Calculated properties

With HSE06, we obtain for monoclinic Rb2AuGaH6 (rubidium gold gallium hydride) (space group Cm) a calculated E_gap of 4.81 eV. With HSE06, we obtain for Hg4MnSe5 (space group I-4) a calculated E_gap of 0.53 eV. With HSE06, we obtain for tetragonal NiPd12Pt3 intermetallic (space group P4/mmm) a calculated E_gap of 0.00 eV. Calculations on KYbAsO4 (space group R-3) with HSE06 yield a calculated E_gap of 1.27 eV. Calculations on tetragonal Eu2Pt3CuSi4 (europium platinum copper silicide) (space group P-4m2) with r2SCAN yield a calculated E_gap of 0.00 eV. With HSE06, we obtain for orthorhombic Ba2InAlO5 (barium indium aluminum oxide) (space group Imma) a calculated E_gap of 3.25 eV. Calculations on monoclinic C10H14N8NiO2 (space group C2/m) with HSE06 yield a calculated E_gap of 4.87 eV. Calculations on trigonal RbTaP2O8 (space group P-3) with HSE06 yield a calculated E_gap of 5.38 eV. With r2SCAN+rVV10, we obtain for orthorhombic Rb2ZnSe2 (rubidium zinc selenide) (space group Ibam) a calculated E_gap of 2.66 eV. Calculations on C16H11NOS2 (space group P-1) with r2SCAN+rVV10 yield a calculated E_gap of 2.63 eV. With HSE06, we obtain for orthorhombic RbSrScF6 (rubidium strontium scandium fluoride) (space group Imma) a calculated E_gap of 8.33 eV. Calculations on monoclinic Ce2PbSi2S8 (space group Cc) with r2SCAN yield a calculated E_gap of 0.96 eV.